Computed values

crystal	space group	theory	result
YNi₁₁Si	No. 12	r2SCAN meta-GGA	average volume of yttrium atoms by Bader partitioning 13.4 Å3; average volume of nickel atoms by Bader partitioning 11.7 Å3; average volume of silicon atoms by Bader partitioning 11.1 Å3
ZrZn₂Ga	No. 123	r2SCAN meta-GGA	average volume of zirconium atoms by Bader partitioning 14.8 Å3; average volume of zinc atoms by Bader partitioning 16.2 Å3; average volume of gallium atoms by Bader partitioning 18.4 Å3
post-spinel NaRu₂O₄	-	r2SCAN meta-GGA	average volume of sodium atoms by Bader partitioning 7.5 Å3; average volume of ruthenium atoms by Bader partitioning 11.2 Å3; average volume of oxygen atoms by Bader partitioning 11.1 Å3
SrHgSnS4	Ama2	r²SCAN+rVV10	average volume of strontium atoms by Bader partitioning 19.4 Å3; average volume of mercury atoms by Bader partitioning 23.7 Å3; average volume of tin atoms by Bader partitioning 17.2 Å3; average volume of sulfur atoms by Bader partitioning 29.7 Å3